DFT results

| compound | system | method | calculated band gap Eg [eV] | measured |
|---|---|---|---|---|
| cubic V₃Si | -1% biaxial strain in the (001) plane | GGA-PBE | 0.00 | unstrained V3Si (Pm-3n): band gap 0 eV (a metal, no gap) |